Compound  Symmetry  Case  Theory  Average volume per atom [Å^3/atom]
BiCuTiO4  P21  -  r²SCAN+rVV10  13.0
BaNiFe10TcO19  P63mc  -  DFT (r2SCAN)  10.8
FePtInO5  P1  -  r²SCAN+U  11.2
Ti6Fe7Zn5  P-3m1  no spin  DFT (r2SCAN)  13.0
Ca2TaTe4  P1  -  DFT (r2SCAN)  31.4
CoRhBi2  Pmm2  -  vdW-DF-cx  22.3
NbMn2AlC2  P63/mmc  -  DFT (PBEsol)  11.1
KCuNiF6  F-43m  -  hybrid DFT (HSE06)  13.1
Ni5Si  Cmmm  -  DFT (r2SCAN)  10.4
FeF5  I41md  -  r²SCAN+U  12.2
AlVBO5  P21/c  -  r²SCAN+U  10.5
BaCoN  Pbcm  -  DFT (r2SCAN)  20.6